a cubic NbIr3(111) contact to rhombohedral MgB9N(0001) was studied in r2SCAN+rVV10 with HSE06 band edges (remark: this method failed a lab check: a barrier's change between two metals on one substrate), where its electron barrier equals 1.32 eV and its hole barrier equals 1.03 eV.
rhombohedral Sr3P2O8(01-12) on trigonal Te(10-10) was studied in r2SCAN+rVV10, where its work of separation equals 0.37 J/m², its shortest distance across equals 2.64 Å and its interface dipole equals -0.53 eV.
Within r2SCAN, the a-Ho0.7Ga0.3O1.5/4H-SiC interface (remark: a learned potential made the glass) is found to have an insulator density of 7.505 g/cm³ and an insulator's optical permittivity of 3.637.
the monoclinic AlWO4(20-1)/tetragonal AgAlSe2(101) heterointerface was studied in r2SCAN+rVV10 with HSE06 band edges, where its valence offset (film less substrate) equals -1.89 eV and its conduction offset (film less substrate) equals -1.87 eV.
cubic FeSi(110) on cubic La2Hf2O7(110) was studied in r2SCAN+rVV10, where its work of separation equals 1.08 J/m², its shortest distance across equals 1.70 Å and its interface dipole equals 2.20 eV.
Within r2SCAN+rVV10, tetragonal HfO2(100) on cubic GaN(110) is found to have a work of separation of 1.93 J/m², a shortest distance across of 1.87 Å and an interface dipole of -0.93 eV.
Within HSE06 + spin-orbit coupling, the Ge/SiSn (Sn content 6.25%) heterojunction (substrate: Si(110)) is found to have an electron barrier from the first layer into the second of -0.211 eV, a hole barrier from the first layer into the second of 0.816 eV, a calculated first layer's gap of 0.173 eV and a calculated second layer's gap of 0.778 eV.
an arsenene/SnSe2 heterobilayer was studied in r2SCAN+rVV10 with HSE06 band edges (remark: this method failed a lab check: barrier for holes), where its hole barrier from the lower sheet into the upper equals -0.812 eV.